crystal; system; theory; remark; minimum H-bond length, surface O-H···F (H···acceptor distance) [angstrom]; largest C-F bond length change, adsorbed minus free molecule [angstrom]
hexafluorobutadiene adsorbed on amorphous SiO2 with 4.1 OH per nm²; coverage 0.69 per nm², intact; r²SCAN+rVV10; "one small patch, and a learned potential made the glass; the surface is metastable, as it has a lower form"; 1.93; 0.021